Calculated properties

Compound & Case & Functional & Remark & ¹¹⁵In quadrupolar coupling constant C_Q [MHz] \\
\hline
amorphous InGaZnO$_4$ generated with a cooling rate of 270 K/ps & In atom (bonded to 6 O; 3.59 Å from the defect) at an O vacancy holding two H (charge 0; as two H on metals; the missing O was bonded to 2 In, 1 Ga and 1 Zn; nearest metals Ga at 1.8 Å, In at 2.2 Å, In at 2.3 Å, Zn at 2.3 Å and In at 3.6 Å) & LAK on r2SCAN geometries & such values missed their lab check, which had only other elements; a learned potential made the glass & 91 \\